Calculated properties

Calculations on the (1 0 0) face of cubic perovskite NbBaO3 (slab: large) with RPBE yield an adsorption energy of H by RPBE of -0.22 eV.

With HSE06+D3, we obtain for Al2Li2Te3Se (space group C2, monoclinic) a calculated band gap of 3.01 eV.

With DFT-r2SCAN, we obtain for VBa2KO5 (space group I4/mcm, tetragonal) a net magnetic moment of 0.00 μB/atom.

With DFT-r2SCAN, we obtain for Pd2Fe (space group P63/mmc, hexagonal) a density of 10.50 g/cm³, an energy above competing phases of 48 meV/atom, a cohesive energy of 4.40 eV/atom and a states at Fermi level of 0.57 per eV per atom.

Calculations on Be4PoSe3 (space group I-42m) with r2SCAN+rVV10 yield a volume of 18.8 Å³/atom.

Calculations on TcWTi8La8Sb6O48 (space group P312, trigonal) with DFT-r2SCAN (remark: the magnetic order is undecided) yield a largest atomic moment of 1.69 μB, a magnetisation of 0.04 T and a lead of parallel spins over the best other order of 0.0 meV per magnetic atom.

With DFT-r2SCAN, we obtain for the (11-23) face of V4Ba7O17 (space group R-3m, rhombohedral) (remark: perhaps lowered by a distortion) a surface energy of 0.59 J/m2.

Calculations on the (001) surface of Sm5Pt2Bi (space group I4/mcm) (another cut) with DFT-r2SCAN yield a surface energy of 0.73 J/m2.

Calculations on Zr6Tl3N4 (space group Cmcm, orthorhombic) (NM calculation) with DFT-r2SCAN yield a volume of 16.5 Å³/atom.

Calculations on Zr3Ca2Ge4 (space group P21/c, monoclinic) with DFT-PBEsol yield a volume of 20.9 Å³/atom.

With r2SCAN+rVV10, we obtain for Ba2O (space group P4/nmm, tetragonal) a volume of 40.9 Å³/atom.

Calculations on the (0 0 1) face of Ir8Sc7Rb15O30 (space group C2/m, monoclinic) with DFT-r2SCAN (remark: may be polar) yield a surface energy of 0.81 J/m2.

Calculations on double perovskite strontium yttrium ruthenate with DFT-HSE06 yield a calculated band gap of 2.39 eV.

Calculations on ReAlMgN4 (space group P4122, tetragonal) with HSEsol yield a volume of 10.3 Å³/atom.

Calculations on ZnAl7As8 (space group F-43m) with DFT-r2SCAN yield a volume of 22.8 Å³/atom.

With DD-r2SCANH with spin-orbit coupling, we obtain for AlZn2CsTe4 (space group C2221, orthorhombic) an excess of the least direct gap over the band gap by DD-r2SCANH of 0.04 eV.

Calculations on Cu3Mg16O19 (space group P1) with r2SCAN+U yield a formation energy of -2.67 eV/atom.

With r2SCAN+rVV10, we obtain for the (0001) face of SnAl2NaP3 (space group R3m, rhombohedral) (remark: may be polar) a surface energy of 0.70 J/m2.

Calculations on the (0001) face of Hf12MgN6S12 (space group P-31m, trigonal) with DFT-r2SCAN yield a work function of 3.51 eV.

Calculations on MoMnCa2O6 (space group P21/c, monoclinic) with r2SCAN+U yield a bulk modulus of 142 GPa.

Calculations on the (100) surface of Ag2HgGeSe4 (space group I-4) with r2SCAN+rVV10 yield a surface energy of 0.43 J/m2.

With DFT-r2SCAN, we obtain for Ca8Ga15AlO32 (space group Pm) a formation energy of -2.50 eV/atom.

Calculations on Ti8IrPt7Ge8 (space group F-43m) with DFT-r2SCAN yield a shear modulus of 58 GPa and a Young's modulus of 156 GPa.

Calculations on CuLu3O6 (space group P-1, triclinic) with r2SCAN+U+rVV10 yield a formation energy of -3.11 eV/atom.